Simulation summary

solid Ru(C5Me5)(C5H7N2) (C5H7N2 has SMILES Cc1cc(C)[n-]n1), molecules packed in space group P212121, Z(primitive) = 4 by rev-vdW-DF2 → mean Ru-N bond length 2.183 Å, mean Ru-C bond length 2.176 Å, shortest intermolecular N···H distance 2.58 Å, shortest intermolecular C···H distance 2.80 Å, closest approach of hydrogen atoms in different molecules 2.30 Å